First-principles data

According to r²SCAN, rhombohedral yttrium orthoaluminate in R-3c, no. 167 has a ΔE (vs. Pnma phase) of 25.92 meV per atom.

According to SCAN, calcite calcium carbonate in R-3c, no. 167 (remark: doubtful: it includes the strain energy of another functional's geometry) has a ΔE (vs. Pnma phase) of -12.14 meV per atom.

According to PET-OMAD-S (machine-learned potential), CsPbBr3 in Amm2 has a ΔE (vs. Pnma phase) of 6.99 meV per atom.

According to LAK, hexagonal nickel monosilicide in P6_3/mmc, no. 194 (remark: doubtful: it includes the strain energy of another functional's geometry) has a ΔE (vs. Pnma phase) of 484.5 meV per atom.

At the CHGNet 0.3.0 (machine-learned potential) level, hexagonal tin(II) sulfide in P6_3mc, no. 186 shows a ΔE (vs. Pnma phase) of 59.58 meV per atom.

At the PET-MAD-S 1.6 (machine-learned potential) level, PtSi in P63mc (remark: doubtful: it relaxed to a cell whose proportions differ from the given one's by over 8%) shows a ΔE (vs. Pnma phase) of 312.0 meV per atom.

At the LAK level, CaCl2-type vanadium dioxide in Pnnm, no. 58 (remark: doubtful: it includes the strain energy of another functional's geometry) shows a ΔE (vs. Pnma phase) of -30.79 meV per atom.

According to r2SCAN+D3(BJ), γ-AlHO2 in Cmc2_1, no. 36 (remark: doubtful: it includes the strain energy of another functional's geometry) has a ΔE (vs. Pnma phase) of 14.06 meV per atom.

According to r²SCAN, monoclinic zirconium dioxide in C2/m, no. 12 has a ΔE (vs. Pnma phase) of -130.4 meV per atom.

At the r2SCAN+rVV10 level, LiTaO3 in Cmcm (remark: doubtful: it includes the strain energy of another functional's geometry) shows a ΔE (vs. Pnma phase) of 117.9 meV per atom.

At the rVV10 level, hexagonal germanium monoselenide in P6_3mc, no. 186 shows a ΔE (vs. Pnma phase) of 124.9 meV per atom.

At the r²SCAN level, hexagonal manganese arsenide in P6_3/mmc, no. 194 (initialized in the P63/mmc phase) (remark: doubtful: the reference from which the result counts may be unsound) shows a ΔE (vs. Pnma phase) of 0.13 meV per atom.